Computed values

amorphous InGaZnO4, Ga atom (neighbours O at 1.82, 1.88 and 1.88 Å; nearest metal Zn at 2.84 Å; 1.64 Å from the defect) with the most spin in its sphere at an O vacancy (charge +1; the missing O was bonded to 1 Ga and 3 Zn; nearest metals Ga at 1.6 Å, Zn at 2.0 Å, Zn at 2.7 Å, Zn at 2.8 Å and Ga at 3.6 Å) by HSE06 on r²SCAN geometries (remark: not checked against measurements; a learned potential made the glass; this method's Ga and In couplings were 30 to 70% too small in two measured radicals; the isotropic part lacks core polarization; this form is never the stable one in HSE06) → ⁶⁹Ga isotropic hyperfine coupling constant 2005 MHz, principal ⁶⁹Ga hyperfine coupling constant of smallest magnitude 1920 MHz, gallium-69 principal hyperfine parameter A of intermediate magnitude 1922 MHz, principal value of A(⁶⁹Ga) with the largest magnitude 2172 MHz
the third transition state in the aqueous cleavage of the Si-O bond of Si(OH)3-OSiH3 (a cluster model of SiO2) by H2F3⁻, 3 further explicit waters, etchant at 1 mol/L, associative path; at this point: H transfer by ωB97M-V/SMD//B3LYP-D4 → Si-O Wiberg bond order (bond to the leaving group) 0.39, central Si atomic charge (IAO) 1.92 e, IAO atomic charge on the departing O atom -0.90 e
polar orthorhombic (Pca21) HfO2 with Y on 3.12% of the cation sites and Nb on 3.12% of the cation sites, stress-free, one quasi-random Hf30YNbO64 cell, uniform polarization reversal with oxygen crossing the cation planes, through Pbcm by r²SCAN+rVV10 (remark: this method missed its lab check; real films switch at far lower fields) → E$_c$ (intrinsic, max. path slope, forward) 17.9 MV/cm, E$_c$ (intrinsic, max. path slope, backward) 18.2 MV/cm
a-In–Ga–Zn–O with cation ratio In:Ga:Zn = 2:1:3, O atom (bonded to 2 In and 1 Ga; 2.71 Å from the defect) at an O vacancy (charge 0; the missing O was bonded to 2 In and 2 Zn; nearest metals Zn at 1.6 Å, In at 1.7 Å, In at 2.4 Å, Zn at 2.4 Å and Zn at 3.7 Å) by r2SCAN (remark: not checked against measurements; a learned potential made the glass; with the core hole its sign may differ) → O 1s XPS binding energy shift (initial-state approximation) referenced to the mean of all O sites in the defect-free film -0.37 eV, change in the atom's initial-state O 1s binding energy on introducing the defect -0.08 eV
dissociation of aqueous [AsCl(OH)$_2$] into H⁺ and [AsOCl(OH)]⁻ by ωB97M-V/SMD//B3LYP-D4 with 12 explicit outer waters (remark: this method missed its lab check; the method's mean absolute error on like measurements is 1.6 log units) → pKa (25 °C) 7.0, standard Gibbs free energy of reaction at 25 °C 40.2 kJ/mol
NiSi(111) slab with one O atom substituted at the Si site 0.3 Å below its Ni/Si-terminated surface, axes b < a < c, O relaxes off the site by r²SCAN+rVV10 on rescaled rev-vdW-DF2 geometries (remark: the same calculation in rev-vdW-DF2 missed its lab check on pure metals; reference state: a whole plane shifted sideways, so it may depend on the slab's size) → segregation energy ΔE$_{seg}$ referenced to a like site 4.9 Å beneath the surface (negative values favour this site) -2.76 eV
bare Ru(0001), reaction RuCpEt(CO)2 → Ru(C5H5)Et(CO)* + CO* (RuCpEt(CO)2 = dicarbonyl(cyclopentadienyl)(ethyl)ruthenium) at a full inhibitor layer of aniline (bound by aniline → C6H6N* + ½ H2; 1.9 per nm²), less one molecule per cell,, 1.57 nm² cell by r²SCAN+rVV10 → shorter of the two reacting Ru-C distances at the TS 1.86 angstrom, reacting Ru-C distance at the transition state (longer of two) 2.58 angstrom
surface reaction Al(CH$_3$)$_2$* + CuI* ⟶ Al(CH$_3$)$_2$I* + Cu* on the Al-terminated (001) slab of θ-phase CuAl$_2$ by harmonic transition-state theory on rev-vdW-DF2 (remark: this method missed its lab check on barriers; the surface itself rearranges) → log10 of the reverse rate constant in s⁻¹ at 300 °C, per site at unit coverages 6.3
RuSi(110) surface in the CsCl structure, terminated by Ru and Si together, with adsorbed C atoms, 0.97 nm² cell by optB88-vdW//rev-vdW-DF2 (remark: not checked against measurements; the surface itself rearranges) → E$_{form}$ per adsorbate (mean, 5.1 nm⁻², reference states CH$_4$(g), H$_2$(g)) 2.50 eV, E$_{form}$ per adsorbate (mean, 13.4 nm⁻², reference states CH$_4$(g), H$_2$(g)) 2.60 eV
interstitial H in amorphous In2O3, charge +1, as a hydroxyl whose O is bonded to In at 2.17 Å, In at 2.21 Å, In at 2.38 Å, with the next O 2.35 Å from H by r2SCAN (remark: a learned potential made the glass; this method's wavenumbers just missed their lab check) → ν_O-H (harmonic) 3681 cm-1, O–H bond distance 0.971 angstrom, Bader charge on H 0.60 e
vapor-phase Rh(C$_2$H$_4$)(CO) splitting into neutral Rh(CO) and C$_2$H$_4$ fragments by PBE0-D3(BJ)//ωB97X-D3(BJ) (remark: not checked against measurements) → dissociation energy at 0 K 1.47 eV
Pca2₁ Hf$_{0.5}$Zr$_{0.5}$O$_2$ with 6.25% Y on cation sites, compensated by vacancies on 1.56% of O sites, (001) film at -3% biaxial strain, one quasi-random Hf15Zr15Y2O63 cell, single domain, axis 1 the long one and 3 along the polarization as counted from fluorite by r²SCAN+rVV10 (remark: not checked against measurements) → elastic stiffness coefficient c44 (Voigt notation) 91 GPa, elastic stiffness coefficient c55 (Voigt notation) 96 GPa, elastic stiffness coefficient c66 (Voigt notation) 142 GPa
bare CoSi2(111), ending in a Si-Co-Si trilayer, surface Si atom (bonded to H, 3 Co and 3 Si; level with the adsorbate-free surface's top heavy atom) beside reacted GeH4 (split into GeH2 (on Co and Si) and 2 × H (on Si)), coverage 0.91 per nm² by PBEsol ΔSCF on r²SCAN+rVV10 geometries (remark: its lab check passed, but had no case like this; other products may be lower) → Fermi-referenced Si 2p3/2 XPS binding energy calibrated to a single measured peak 99.17 eV, XPS chemical shift of Si 2p3/2 from the substrate component -0.41 eV
AlN(10$\bar{1}$0) passivated with one NH$_2$ group on every outermost Al and one H atom on every outermost N, band of the rock of CH3 bonded to C (mixed with the rock of CH3 bonded to N; the highest in wavenumber of 3 such; 3 modes per cell) at the reacting site after the step N-H* + Hf(NEtMe)4 → N-Hf(NEtMe)3* + HNEtMe, 0.9 nm² cell by r²SCAN+rVV10 (remark: noisy force constants; the product may have lower forms) → intensity-weighted mean harmonic frequency 1083 cm-1
gas-phase dissociative electron attachment e⁻ + EtNH2 → NHEt + H⁻, parent molecule: ethylamine by PBE0-D3(BJ)//ωB97X-D3(BJ) (remark: not checked against measurements) → thermodynamic energy threshold E$_{thr}$ at 0 K 3.46 eV
bare TiN(100) compared with a-Si$_3$N$_4$ terminated by 4.3 NH$_2$ and 4.3 NH groups per nm², initial uptake of bis(ethylcyclopentadienyl)ruthenium after the inhibitor trimethoxy(phenyl)silane (100 Pa; a layer with a one-molecule gap in each cell wherever it stays), precursor at 10 Pa by transition-state theory on rev-vdW-DF2//r²SCAN+rVV10 (no better than guessing on published processes) (remark: this method missed its lab check on sticking probabilities; first steps on ideal surfaces, not a film's selectivity; one patch of a glass that a learned potential made; the limits are for a further step that takes 1 s or no time; the slab has a lower form; this approach missed its lab check on selectivity; uptake on Si3N4 is rough; uptake on TiN(100) is rough) → lower limit of log10 of the uptake rate on TiN(100) over that on Si$_3$N$_4$ at 250 °C 12.1, lower limit of log10 of the uptake rate on TiN(100) over that on Si$_3$N$_4$ at 350 °C 10.2, upper limit of log10 of the uptake rate on TiN(100) over that on Si$_3$N$_4$ at 250 °C 15.2, upper limit of log10 of the uptake rate on TiN(100) over that on Si$_3$N$_4$ at 350 °C 12.9
substitutional Hf on one Si site 1.4 Å below the Si-terminated NiSi$_2$(111) surface by rev-vdW-DF2 (remark: this method missed its lab check on pure metals) → ΔE$_{sub}$ (Hf from Hf(s), Si to Si(s)) 0.56 eV, segregation energy ΔE$_{seg}$ referenced to a like site 4.6 Å beneath the surface (negative values favour this site) 0.53 eV
the reaction MoCl* → Mo* + Cl* on Si-terminated tetragonal MoSi2(112) precovered with 12.1 O per nm², 1.24 nm² cell by r²SCAN+rVV10//rev-vdW-DF2 (remark: the same calculation in rev-vdW-DF2 missed its lab check on clean surfaces' barriers; the layer has a lower arrangement that the search missed; the saddle has no imaginary mode on a rigid slab; the surface itself rearranges; the layer rearranges into a higher form than its reference, and a lower one may exist; may include a further rebuilding of the surface) → ΔE$_{TS}$ relative to the clean surface (gas-phase reference for both) 1.15 eV
Tc–Ba pair (neutral atoms, isolated), lowest electronic state found, positive if the Ba end is positive by scalar-relativistic r²SCAN → dipole moment with the atoms 0.8 Å apart 1.58 D, dipole moment with the atoms 0.9 Å apart -1.17 D, dipole moment with the atoms 1 Å apart 1.49 D, dipole moment with the atoms 1.1 Å apart 1.29 D, dipole moment with the atoms 1.2 Å apart 0.89 D, dipole moment with the atoms 1.3 Å apart 0.40 D
adsorbate-free Co(0001) surface, ordered monolayer of the alcohol C8H18O (R-OH → RO* + ½ H2, R = octyl), 3.81 molecules per nm², 1 per cell by rev-vdW-DF2 (remark: not checked against measurements; uncertain by about 0.2 μB) → spin moment of the ferromagnetic slab after coating minus that before 0.1 μB per molecule
dissociation of adsorbed H$_2$ into 2 adsorbed H atoms on Rh(111) at a H precoverage of 7.9 nm⁻², 1.01 nm² cell by r²SCAN+rVV10//rev-vdW-DF2 (remark: the same calculation in rev-vdW-DF2 missed its lab check on clean surfaces' barriers; the slab's lower magnetic state isn't used) → activation energy (E$_a$) relative to the adsorbed reactant state 0.00 eV, activation barrier for the back reaction starting from separately adsorbed products 0.56 eV, apparent activation energy relative to the gas-phase reactant -0.57 eV, ΔE$_{TS}$ relative to the clean surface (gas-phase reference for both) 0.07 eV
monoclinic HfO2 [P21/c], N on O's site, charge +2, spin 1/2, on the O site with 3 Hf at a mean 2.08 Å, about C1 symmetry, nucleus: O with 3 Hf at 2.05 to 2.11 Å, 2.71 Å from the atom with the most spin by DD-PBE0 on HSE06 geometries → ¹⁷O A$_{iso}$ -8.60 MHz, anisotropic ¹⁷O hyperfine coupling constant b (A∥ = a + 2b) -4.92 MHz, ¹⁷O C$_Q$ -0.88 MHz, integrated spin magnetization in the atom's Voronoi volume 0.028 electrons
first transition state in the aqueous cleavage of the Si-Si bond of SiH2(OH)-Si(GeH3)3 (a cluster model of SiGe) by water, 3 further explicit waters, in pure water, direct path with no adduct; at this point: Si-O forms, Si-Si breaks and 2 H transfers by B3LYP-D4/C-PCM → distance between the central Si and the leaving Si 2.797 angstrom, imaginary frequency magnitude 33 cm-1, incipient Si–O bond length 1.757 angstrom, angle between the forming bond and the leaving-group bond 169 °
rutile O$_2$Sn, oxygen vacancy, charge +1, spin 1/2, about C2v symmetry, nucleus: Sn with 6 O at 2.05 to 2.08 Å, 3.78 Å from the atom with the most spin, mean of 2 alike by DD-PBE0 on HSE06 geometries (remark: the isotropic part lacks core polarization) → Fermi contact term of the ¹¹⁹Sn hyperfine interaction -173 MHz, A$_{dip}$(¹¹⁹Sn) (A∥ = A$_{iso}$ + 2A_dip) -0.16 MHz